Computed values

| compound | symmetry | case | method | shortest Li–Li distance [Å] |
|---|---|---|---|---|
| LiSn7Se8 | #69 | closely spaced dopants | DFT (r2SCAN) | 4.160 |
| Mn4LiCo7Si4 | Immm | close pair | DFT (r2SCAN) | 2.837 |
| LiHg11Se6Te6 | #1 | middle dopant–dopant configuration | DFT (r2SCAN) | 7.074 |
| LiPb5Cd2Te8 | P1 | far pair | DFT (PBEsol) | 7.693 |